{"compound": "Si dangling bond (backed by one Ge, one O and one Si) with P in place of the Si near the interface of HfO2/SiO2 on Si0.75Ge0.25(001) strained to Si", "system": "0.6 Å into Si0.75Ge0.25 from interface 1 (top (001) face of Si0.75Ge0.25, in contact with SiO2)", "method": "HISS", "remark": "one site in one model; shallow levels aren't counted", "charge state with the lowest formation energy at every Fermi level in the Si0.75Ge0.25 gap [e]": 0.00}
{"compound": "O vacancy near the interface of SiO2 on Si0.75Ge0.25(001) strained to Si", "system": "3.0 Å from interface 2 in a-SiO2, coordinated by 2 Si", "method": "r2SCAN", "remark": "one site in one model; shallow levels aren't counted", "charge state with the lowest formation energy at every Fermi level in the Si0.75Ge0.25 gap [e]": 0.00}